Simulation summary

AgNCO (Pm)
functional: r²SCAN
remark: doubtful: it includes the strain energy of another functional's geometry
energy per atom referenced to the Cmcm atomic arrangement: 54.29 meV per atom